r²SCAN+U gives orthorhombic VCoO4 (Pnma, no. 62) a computed least direct gap of 1.92 eV.